Simulation summary

[DFT (PBEsol)] Nb (space group #229), Cl interstitial at the 1/2⟨111⟩ edge dislocation, b = 1/2⟨111⟩, line direction ⟨112⟩, slip plane (110), defect spacing of 8.0 Å along the line: nearest-neighbor distance of Cl at the dislocation core = 2.36 Å, Löwdin charge on Cl at the dislocation core = 0.27 e, distance of the lowest-energy site from the dislocation core centre = 1.5 Å, excess Voronoi cell volume at its preferred segregation site in the solute-free core = 4.8 %